Calculations on Fe2CoNi in P4/mmm (-2.25% uniaxial strain along [100]) with PET-OMat-S (machine-learned potential) yield a volume per atom of 11 Å³ per atom.
Calculations on hexagonal HfWN₂ in P6̄m2, No. 187 with r²SCAN (remark: without LO-TO splitting) yield a top zone-centre optical mode of 610 cm^-1.
With LAK, we obtain for tetragonal AgReO₄ in I4₁/a, No. 88 a computed electronic band gap of 2.2 eV.
With PET-OMat-S (machine-learned potential), we obtain for hexagonal CdZn₂Se₃ in P6₃mc, No. 186 a polycrystalline shear modulus in the Voigt-Reuss-Hill approximation of 21.61 GPa, a polycrystalline Young's modulus (Hill) of 56.69 GPa, an elastic modulus C11 of 77.42 GPa, an elastic modulus C12 of 37.13 GPa, an elastic modulus C13 of 31.20 GPa and an elastic modulus C33 of 98.73 GPa.
With BLYP, we obtain for tetragonal LiAg₂Al in P4/mmm, No. 123 (+1.5% isotropic strain within the (001) plane) a lowest ω_opt(Γ) (< 0 if imaginary) of 56.74 cm^-1.
With PBEsol, we obtain for hexagonal Zr₂As₂S in P6₃/mmc, No. 194 a ρ of 5.654 g/cm^3, an average distance from each atom to its closest neighbor of 2.630 Å, a lattice parameter a of 3.690 Å, a c lattice constant of 18.15 Å and an avg. NN distance at the As site (4 neighbors) of 2.809 Å.
With r²SCAN, we obtain for cubic Ti₃InN₄ in Pm3̄m, No. 221 a volume per atom of 10 Å³ per atom.
With PET-MAD-S 1.6 (machine-learned potential), we obtain for monoclinic GaAl₃NSb₃ in Cm, No. 8 a ΔE_f of -0.2 eV per atom.
With PBEsol, we obtain for trigonal Y₃Sc₂GaN₆ in P3m1, No. 156 (+0.8% isotropic strain within the (112̄0) plane) a lattice parameter a of 3.309 Å, a c lattice constant of 16.00 Å, a ρ of 5.624 g/cm^3, an average distance from each atom to its closest neighbor of 2.302 Å, a min. N–1NN distance of 2.213 Å and a longest center-to-vertex distance in the N coordination polyhedron of 2.404 Å.
Calculations on trigonal W₂MoS₄Se₂ in P3m1, No. 156 (uniaxial strain ε = +2% along [0001]) with GFN1-xTB (tight binding) yield a computed electronic band gap of 1.1 eV.
With PBEsol, we obtain for trigonal ZrWMo₄N₆ in P3m1, No. 156 (P = 2 GPa) a dilatation ΔV/V of -0.560 %.
Calculations on trigonal HgMg₃S₃Se in P3m1, No. 156 with PBE yield a ρ of 3.745 g/cm^3, an average distance from each atom to its closest neighbor of 2.506 Å, a lattice parameter a of 4.132 Å, a c lattice constant of 13.46 Å and an avg. NN distance at the Mg site (4 neighbors) of 2.499 Å.